Calculated properties

gas-phase formation of the bare In⁺ ion via e⁻ + In(OH) → In⁺ + OH + 2e⁻ was studied in B2GP-PLYP-D3(BJ)//ωB97X-D3(BJ) (remark: not checked against measurements), where its thermodynamic threshold energy at 0 K equals 9.77 eV.